{"formula": "cubic intermetallic Li5IrPt4In6(311) surface", "sg": "F-43m", "xc": "r²SCAN+rVV10", "surface energy σ [J/m^2]": 1.20}
{"formula": "Rb3Sr5Ru4MoRe3O32", "sg": "P-4", "xc": "HSE06", "calculated Eg [eV]": 2.26}
{"formula": "Li8NbO6", "sg": "P-1", "xc": "r2SCAN", "magnetization M [μB/atom]": 0.00}
{"formula": "tetragonal Nb4Hf2Ge6Sb5Te", "sg": "P4mm", "xc": "r2SCAN", "ΔEf [eV atom⁻¹]": -0.44}
{"formula": "NbMoSe", "sg": "P4/nmm", "case": "(001) surface", "xc": "r²SCAN+rVV10", "surface energy σ [J/m^2]": 0.27}
{"formula": "cubic intermetallic PdGa2", "sg": "Im-3m", "xc": "r2SCAN", "density [g cm⁻³]": 8.23, "energy relative to the most stable decomposition products [meV/atom]": 63, "E_coh per atom [eV atom⁻¹]": 3.65, "DOS at the Fermi level [per eV per atom]": 0.26}
{"formula": "Cs2SiSe3", "sg": "C2/m", "xc": "PBEsol", "shear modulus [GPa]": 6, "Young's modulus of elasticity [GPa]": 15}
{"formula": "Cs4AuI3", "sg": "P4/mmm", "xc": "r²SCAN+rVV10", "volume [Å³ per atom]": 44.8}
{"formula": "tetragonal K2BeSnSe4 (potassium beryllium tin selenide)", "sg": "I-42m", "xc": "r²SCAN+rVV10", "magnetization M [μB/atom]": 0.00}
{"formula": "tetragonal Mg3Al2P4 (magnesium aluminum phosphide)", "sg": "P-42m", "xc": "r2SCAN", "density [g cm⁻³]": 2.19, "energy relative to the most stable decomposition products [meV/atom]": 193, "E_coh per atom [eV atom⁻¹]": 3.47}
{"formula": "monoclinic CuGa2O4H", "sg": "P21/c", "xc": "r²SCAN+D4", "ΔEf [eV atom⁻¹]": -1.64}
{"formula": "triclinic MoBi23As8Te24", "sg": "P1", "xc": "r²SCAN+rVV10", "ΔEf [eV atom⁻¹]": -0.12}
{"formula": "orthorhombic CrGaSiO5(010) surface", "sg": "Pnma", "xc": "r2SCAN", "surface energy σ [J/m^2]": 0.93}
{"formula": "rhombohedral BaTa2O11P2", "sg": "R32", "xc": "r2SCAN", "density [g cm⁻³]": 5.54, "E_coh per atom [eV atom⁻¹]": 6.46}
{"formula": "rhombohedral ordered Ge0.25Si0.75", "sg": "R-3m", "xc": "HSE06", "calculated minimum vertical gap between the valence and conduction bands [eV]": 0.96, "calculated band gap with SOC [eV]": 0.92}
{"formula": "alpha-Al2S3", "sg": "P61", "xc": "HSEsol", "volume [Å³ per atom]": 21.2}
{"formula": "monoclinic Ba3Bi2Se6 (barium bismuth selenide)", "sg": "C2/m", "xc": "r²SCAN+rVV10", "magnetization M [μB/atom]": 0.00}
{"formula": "ZnTeO4", "sg": "Pbcn", "xc": "r²SCAN+rVV10", "volume [Å³ per atom]": 11.1}
{"formula": "monoclinic intermetallic La2Pd", "sg": "C2/m", "xc": "BEEF-vdW", "density [g cm⁻³]": 6.94, "DOS at the Fermi level [per eV per atom]": 1.26}
{"formula": "rhombohedral Zr4C3O2", "sg": "R-3m", "xc": "r2SCAN", "K0 [GPa]": 221}
{"formula": "hexagonal KC7Bi3", "sg": "P6/m", "xc": "r²SCAN+rVV10", "volume [Å³ per atom]": 18.9}
{"formula": "triclinic Fe3PtB2 (iron platinum boride)", "sg": "P-1", "xc": "r2SCAN", "ΔEf [eV atom⁻¹]": -0.22}
{"formula": "cubic Ca2Pd6B (calcium palladium boride)", "sg": "Fm-3m", "case": "(100)-oriented surface", "xc": "r2SCAN", "surface energy σ [J/m^2]": 1.48}
{"formula": "trigonal TiCu2As2 (titanium copper arsenide)", "sg": "P-3m1", "xc": "r2SCAN", "magnetization M [μB/atom]": 0.00}